| Formula | Space group | Case | Method | Lattice parameter along the a axis [angstrom] | Unit-cell edge length c [angstrom] | Crystal density [g/cm3] | avg. NN distance rNN [angstrom] | Minimum distance from O to its nearest neighbors [angstrom] | Longest O–X distance (X = first-shell neighbor) [angstrom] |
|---|---|---|---|---|---|---|---|---|---|
| ordered Mg0.5Cd0.25Zn0.25O | P4mm | -0.8% uniaxial strain parallel to [110] | DFT (PBEsol) | 3.098 | 8.816 | 5.701 | 2.092 | 2.030 | 2.444 |